DFT results

chalcopyrite ZnGeP<sub>2</sub>, (1 1 0) surface plane, d<sub>slab</sub> = 3.9 Å
functional: HSE06
calculated minimum direct band gap: 2.074 eV
experiment: bulk ZnGeP2 (I-42d): smallest direct gap = 2.39 eV (300 K, reflectance spectra)

HgCd2SeTe2 [I-4m2], (100) surface, 9.2 Å film
functional: HSEsol
calculated minimum direct band gap: 1.527 eV

4H-ZnS, (11-20) surface plane, d<sub>slab</sub> = 3.8 Å
functional: HSE06@PBE
calculated minimum direct band gap: 4.119 eV
experiment: bulk ZnS (4H, P63mc): band gap = 3.85 eV

Bi1 Sb1 Se1 Te2 [P2<sub>1</sub>/m, no. 11], ultrathin sheet, layer number N = 1
functional: r2SCAN+rVV10
calculated minimum direct band gap: 1.256 eV